{"formula": "K2AcNpTe4", "sg": "P2/m, no. 10", "xc": "r2SCAN+rVV10 shifted to the HSE06 gap", "theoretical energy difference ΔE (absorption onset minus band gap) [eV]": 0.34, "direct absorption onset at α = 10 μm⁻¹ [eV]": 2.63, "linear absorption coefficient (direct transitions, 589 nm) [per μm]": 0.55, "photovoltaic efficiency limit of a 0.5 μm film from direct optical transitions [%]": 17.0}
{"formula": "C11H11IN4O", "sg": "P-1, no. 2", "xc": "r2SCAN+rVV10 shifted to the HSE06 gap", "theoretical energy difference ΔE (absorption onset minus band gap) [eV]": 0.15, "direct absorption onset at α = 10 μm⁻¹ [eV]": 3.88, "linear absorption coefficient (direct transitions, 589 nm) [per μm]": 0.00, "photovoltaic efficiency limit of a 0.5 μm film from direct optical transitions [%]": 8.0}